Simulation summary

Q: What does hybrid DFT (HSE06) give for rhodium replacing hafnium in monoclinic HfO2 (charge +2, spin 3/2, about C1 symmetry, nucleus: O with 1 Rh at 1.85 Å and 2 Hf at 2.25 to 2.45 Å, 1.85 Å from the atom with the most spin) (remark: a lower, rearranged state exists)?
A: The isotropic ¹⁷O hyperfine coupling a is -14.7 MHz, the axial ¹⁷O hyperfine coupling b (A∥ = a + 2b) is 13.2 MHz, the quadrupole coupling eQVzz/h of ¹⁷O is -3.53 MHz, the field-gradient asymmetry η is 0.27, the net spin on the atom (in its Voronoi cell) is 0.478 electrons and the net s spin on the atom (in its PAW sphere) is 0.009 electrons.